Calculated properties

| compound | system | method | remark | lower principal in-plane strain from the bulk's lattice (positive if tensile) [%] | higher principal in-plane strain from the bulk's lattice (positive if tensile) [%] | energy gained by relaxing the in-plane lattice [meV per cation] |
|---|---|---|---|---|---|---|
| Pca2_1 ZrO₂ (011) slab in vacuum (8 cation layers) | polar axis c, in-plane lattice relaxed, with areas as cut, with 1 × (OH⁻ added on the positive face and H⁺ added on the negative face) per 38 Å² cell | r2SCAN+rVV10 | not checked against measurements | -2.36 | 0.66 | 12.5 |
| a free-standing (010) film of 6 cation layers cut from antipolar orthorhombic (Pbca) HfO2 | indexed on a 10.0 × 5.2 × 5.0 Å cell, in-plane lattice relaxed, with areas as cut, bare | r2SCAN+rVV10 | not checked against measurements | 0.39 | 1.49 | 10.1 |
| a free-standing (110) film of 8 cation layers cut from monoclinic (P21/c) Hf0.5Zr0.5O2 | Hf and Zr in alternate planes, in-plane lattice relaxed, with areas as cut, bare | r2SCAN+rVV10 | not checked against measurements | -1.47 | 1.82 | 11.5 |